Simulation summary

Crystal & Symmetry & System & Theory & Remark & Result & lab value \\
\hline
T′-La2CuO4 & I4/mmm & -0.75% biaxial strain in the (100) plane & LDA & - & density of electronic states g(E) within roughly 0.2 eV on either side of the Fermi level 0.199 states/eV per atom; total energy per atom referenced to zero strain 1.084 meV atom⁻¹; half-trace of the in-plane stress tensor (compression negative) -1.700 GPa & - \\
In5As4Sb & I-4 & +3.6% shear strain between [001] and [110] & PET-OMat-S (machine-learned potential) & - & total energy per atom referenced to zero strain 3.997 meV atom⁻¹; shear stress 1.142 GPa & - \\
Ag3Al5 & P2/m & - & r²SCAN & - & density of electronic states g(E) within roughly 0.2 eV on either side of the Fermi level 0.288 states/eV per atom & - \\
BaGeAs2O8 & C2/m & -3% biaxial strain in the (001) plane & GW (G0W0@r2SCAN) & - & calculated Eg (direct) 6.140 eV & - \\
Zn5NiO6 & C2/m & +1.5% shear strain between [100] and [010] & HSE06 & - & calculated band-gap energy 2.68 eV & - \\
TiZn2 & P-62m & - & LDA & doubtful: the average over energy may be far from the value at the Fermi level itself, and can even change the other way & density of electronic states g(E) within roughly 0.2 eV on either side of the Fermi level 0.654 states/eV per atom & - \\
SrCaMgTeO6 & Cm & - & PBEsol & without LO-TO splitting & highest optical phonon frequency at Γ 737 cm⁻¹ & - \\
CdCN2 & I-42d & - & GAM & - & reciprocal of the direction-averaged inverse hole effective mass 1.915 m_e & - \\
TiV3C4 & Pmm2 & - & PBEsol & - & E_form 0.05 eV atom⁻¹ & - \\
ZnO & P63mc & +1% biaxial strain in the (11-20) plane & HSE06 & - & calculated Eg (direct) 2.349 eV; total energy per atom referenced to zero strain 1.554 meV atom⁻¹; half-trace of the in-plane stress tensor (compression negative) 2.106 GPa & unstrained ZnO (wurtzite, P63mc): band gap 3.37 eV (bulk) \\
Hf3ZrGe4 & Cm & - & TM & doubtful: it includes the strain energy of another functional's geometry & alloy formation enthalpy from the Cmcm parent compounds ZrGe and HfGe 0.713 meV atom⁻¹ & - \\
Sc2Au3Zn & P-3m1 & - & r²SCAN & - & theoretical density 11.38 g/cc; mean nearest-neighbor separation 2.791 Å; unit-cell edge length a 4.696 Å; c-axis lattice parameter 5.702 Å; average Au-site bond length (8 nearest neighbors) 2.878 Å & - \\